Calculated properties

Al3Mn4Ge [P4/mmm] was studied in DFT-PBEsol, where its S-wave velocity of the polycrystalline material equals 3.306 km s⁻¹ and its elastic Debye temperature θ_D equals 478.1 K.